1. a-InGaO (In:Ga = 1:5), Ga atom (bonded to 4 O; 2.12 Å from the defect) at an O vacancy (charge +2; the missing O was bonded to 1 In and 2 Ga; nearest metals Ga at 2.1 Å, Ga at 2.3 Å, In at 2.4 Å, Ga at 3.1 Å and Ga at 3.2 Å): DFT (r2SCAN) (remark: not checked against measurements; a learned potential made the glass; includes a lasting rearrangement of the glass; without the cell's charged background, about 0.2 eV higher per unit of positive charge; with the core hole its sign may differ) initial-state Ga 1s binding-energy shift (relative to its element's mean in the defect-free film) 0.27 eV, initial-state Ga 1s binding-energy shift (relative to the same atom without the defect) 0.39 eV